At the optB86b-vdW level, Pb7GaSn in P312 (remark: doubtful) shows an energy of mixing from Pb7Sn2 and Pb7Ga2 in the P-31m structure of -9.002 meV/atom.